DFT results

crystal; space group; system; method; remark; density of states within about 0.4 eV of the Fermi energy [states/eV per atom]
cubic NbC; F-43m; neutral interstitial H atom, 32-atom simulation cell; PBE; -; 0.477
A15 Mo3Pt; Pm-3n; neutral Pt-on-Mo antisite, 32-atom cell; PBEsol; -; 0.896
orthorhombic Mo2C; -; -; PBE; -; 0.558
WC-type NbN; P-6m2; C atom occupying a N lattice site, +1.5% biaxial strain in the (0001) plane, 1/18 doping; PBE; doubtful; 0.200
rhombohedral ordered Hf0.5Ti0.5H2; R-3m; -; PBE; -; 0.389
Ti2GaC MAX phase; P63/mmc; neutral O interstitial, 32-atom cell; PBEsol; -; 0.374
Mn3IrN; R-3m; -; PBE; "not the ground state; doubtful"; 1.008
C15 V2Zr; Fd-3m; Ti atom occupying a Zr lattice site, 12.5% Ti doping; r2SCAN; doubtful; 1.760
Th3Al2; P4/mbm; -; r2SCAN+SOC; doubtful: the cell's symmetry or starting geometry may have kept it from a lower structure; 1.011
orthorhombic Si2CGe; Pmn2_1; -; GFN1-xTB (tight binding); -; 0.151
tetragonal Ru2LaSi2; I4/mmm; -; PBE; -; 0.490
Ti6CN5; Cmmm; neutral B interstitial, 24-atom cell; PBE; -; 0.393